{"compound": "Pnma LaGaO3(110) on R-3m CsICl2(01-12)", "method": "r²SCAN+rVV10", "interface separation energy [J/m^2]": 0.385, "minimum interfacial distance [Å]": 2.74, "interface dipole barrier [eV]": -0.211}
{"compound": "ZrO₂ (111) (P2₁/c) covered by TaON (111) (P2₁/c), coincidence cell 2", "method": "r²SCAN+rVV10", "interface separation energy [J/m^2]": 3.44, "minimum interfacial distance [Å]": 2.03, "interface dipole barrier [eV]": 0.413}
{"compound": "BN (111)B (F4̄3m) covered by Co (0001) (P6₃/mmc)", "method": "r²SCAN+rVV10", "remark": "this method failed a lab check: work of separation", "interface separation energy [J/m^2]": 2.98}
{"compound": "PbBrF (001) (P4/nmm) covered by BaTiO₃ (100) (P4mm)", "method": "r²SCAN+rVV10", "interface separation energy [J/m^2]": 0.576, "minimum interfacial distance [Å]": 2.79, "interface dipole barrier [eV]": 0.705}
{"compound": "CaZn₂P₂ (0001) (P3̄m1) covered by MgCl₂ (0001) (P3̄m1)", "method": "r²SCAN+rVV10", "interface separation energy [J/m^2]": 0.236, "minimum interfacial distance [Å]": 3.16, "interface dipole barrier [eV]": -0.352}
{"compound": "GaSb (100) (F4̄3m) covered by TiN (100) (Fm3̄m)", "method": "r²SCAN+rVV10", "remark": "this method failed a lab check: work of separation", "interface separation energy [J/m^2]": 1.09}
{"compound": "SrTiO₃ (110) (Pm3̄m) covered by RhSi (110) (P2₁3)", "method": "r²SCAN+rVV10", "remark": "this method failed a lab check: work of separation", "interface separation energy [J/m^2]": 1.36}
{"compound": "Im-3m W(111) on F-43m AlSb(111)B, fit 3", "method": "r²SCAN+rVV10", "remark": "this method failed a lab check: work of separation", "interface separation energy [J/m^2]": 3.73}
{"compound": "BaTiO₃ (100) (P4mm) covered by GaAs (110) (F4̄3m), coincidence cell 4", "method": "r²SCAN+rVV10", "interface separation energy [J/m^2]": 0.613, "minimum interfacial distance [Å]": 1.97, "interface dipole barrier [eV]": 0.0525}
{"compound": "F-43m AlSb(110) on R-3m RbHoSe2(10-14)", "method": "r²SCAN+rVV10", "interface separation energy [J/m^2]": 0.508, "minimum interfacial distance [Å]": 2.45, "interface dipole barrier [eV]": 1.32}
{"compound": "Ce (001)/Sr-terminated SrZrO₃ (101) interface", "method": "r²SCAN+rVV10", "remark": "this method failed a lab check: a work of adhesion's change between two substrates", "work of interfacial separation per unit area [J/m^2]": 1.16, "work of adhesion (capped at twice the metal surface energy) [J/m^2]": 1.16, "Young's contact angle [°]": 102}
{"compound": "Cr (110)/baddeleyite-type HfO₂ (001) interface", "method": "r²SCAN+rVV10", "remark": "this method failed a lab check: a work of adhesion's change between two substrates", "work of interfacial separation per unit area [J/m^2]": 2.17, "work of adhesion (capped at twice the metal surface energy) [J/m^2]": 2.17, "Young's contact angle [°]": 108}
{"compound": "GaS (0001) (P6₃/mmc) covered by Li₂Te (111) (Fm3̄m)", "method": "r²SCAN+rVV10", "interface separation energy [J/m^2]": 0.205, "minimum interfacial distance [Å]": 2.98, "interface dipole barrier [eV]": 0.193}
{"compound": "GaF₃ (0001) (R3̄c) covered by C (0001) (P6₃/mmc)", "method": "r²SCAN+rVV10", "remark": "this method failed a lab check: work of separation", "interface separation energy [J/m^2]": 0.133}
{"compound": "Cu (110) (Fm3̄m) covered by Ir (100) (Fm3̄m), coincidence cell 3", "method": "r²SCAN+rVV10", "interface separation energy [J/m^2]": 4.27, "minimum interfacial distance [Å]": 2.41, "junction contact potential [eV]": 1.19}
{"compound": "Zn₂SnO₄ (001) (Imma) [spinel (100)] covered by RbSmS₂ (101̄4) (R3̄m)", "method": "r²SCAN+rVV10", "interface separation energy [J/m^2]": 1.24, "minimum interfacial distance [Å]": 2.21, "interface dipole barrier [eV]": -0.385}
{"compound": "Ta₂O₅ (100) (C2/c) covered by Pt (111) (Fm3̄m)", "method": "r²SCAN+rVV10", "remark": "this method failed a lab check: work of separation", "interface separation energy [J/m^2]": 1.23}
{"compound": "R-3m Sr3P2O8(0001) on F-43m CdTe(111)B", "method": "r²SCAN+rVV10", "interface separation energy [J/m^2]": 0.755, "minimum interfacial distance [Å]": 2.27, "interface dipole barrier [eV]": -2.11}
{"compound": "BaO (100) (Fm3̄m) covered by Rh₂P (100) (Fm3̄m), coincidence cell 2", "method": "r²SCAN+rVV10", "remark": "this method failed a lab check: work of separation", "interface separation energy [J/m^2]": 1.23}
{"compound": "Ru (0001)/BeO (112̄0) interface", "method": "r²SCAN+rVV10", "remark": "this method failed a lab check: a work of adhesion's change between two substrates", "work of interfacial separation per unit area [J/m^2]": 0.920, "work of adhesion (capped at twice the metal surface energy) [J/m^2]": 0.923, "Young's contact angle [°]": 136}
{"compound": "HgPo (100) (Fm3̄m) covered by CoSi₂ (111) (Fm3̄m)", "method": "r²SCAN+rVV10", "interface separation energy [J/m^2]": 1.47, "minimum interfacial distance [Å]": 2.68, "junction contact potential [eV]": 0.423}
{"compound": "P-3m1 MgI2(0001) on P-6m2 GaSe(0001)", "method": "r²SCAN+rVV10", "interface separation energy [J/m^2]": 0.170, "minimum interfacial distance [Å]": 3.85, "interface dipole barrier [eV]": -0.121}
{"compound": "LaSn₃ (110) (Pm3̄m) covered by Ir (110) (Fm3̄m)", "method": "r²SCAN+rVV10", "interface separation energy [J/m^2]": 3.86, "minimum interfacial distance [Å]": 2.69, "junction contact potential [eV]": 0.794}
{"compound": "Cr (110)/N-terminated tungsten carbide-type TaN (0001) interface", "method": "r²SCAN+rVV10", "work of interfacial separation per unit area [J/m^2]": 5.60, "work of adhesion (capped at twice the metal surface energy) [J/m^2]": 5.60, "Young's contact angle [°]": 38.1, "interface spacing [Å]": 1.34}
{"compound": "Ta₂C (0001) (P3̄m1) covered by LaS (100) (Fm3̄m), coincidence cell 3", "method": "r²SCAN+rVV10", "interface separation energy [J/m^2]": 2.09, "minimum interfacial distance [Å]": 2.60, "junction contact potential [eV]": -3.00}
{"compound": "P4/nmm HfSiS(001) on P4/mmm MnGa(001)", "method": "r²SCAN+rVV10", "interface separation energy [J/m^2]": 1.79, "minimum interfacial distance [Å]": 2.31}
{"compound": "MoO₂ (010) (P2₁/c) covered by Pd (111) (Fm3̄m), coincidence cell 4", "method": "r²SCAN+rVV10", "interface separation energy [J/m^2]": 1.42, "minimum interfacial distance [Å]": 2.03, "junction contact potential [eV]": -0.708}
{"compound": "GaSe (0001) (P6̄m2) covered by MoO₂ (010) (P2₁/c)", "method": "r²SCAN+rVV10", "remark": "this method failed a lab check: work of separation", "interface separation energy [J/m^2]": 0.179}
{"compound": "In₆S₇ (001) (P2₁/m) covered by AgScSe₂ (101̄2) (P3̄m1)", "method": "r²SCAN+rVV10", "interface separation energy [J/m^2]": 0.821, "minimum interfacial distance [Å]": 2.71, "interface dipole barrier [eV]": 0.172}
{"compound": "I4/mmm WSi2(101) on R-3c Al2O3(0001)", "method": "r²SCAN+rVV10", "remark": "this method failed a lab check: work of separation", "interface separation energy [J/m^2]": 1.36}
{"compound": "CaF₂ (111) (Fm3̄m) covered by W (111) (Im3̄m)", "method": "r²SCAN+rVV10", "remark": "this method failed a lab check: work of separation", "interface separation energy [J/m^2]": 0.721}
{"compound": "MoP₂ (010) (Cmc2₁) covered by Ru (101̄0) (P6₃/mmc)", "method": "r²SCAN+rVV10", "interface separation energy [J/m^2]": 3.66, "minimum interfacial distance [Å]": 2.19, "junction contact potential [eV]": -0.0187}